Calculated properties

Formula, Symmetry, Method, Remark, Formation energy [eV per atom]
Ta3Al2C, P4132, WC, doubtful: it includes the strain energy of another functional's geometry, -0.48
orthorhombic Y2InN, Cmcm, r²SCAN+SOC, doubtful: it includes the strain energy of another functional's geometry, -1.23
monoclinic PdPt3Si8, C2/m, HSE06, -, -0.44
tetragonal Y2SiS, I41/amd, optB88-vdW, doubtful: it includes the strain energy of another functional's geometry, -1.61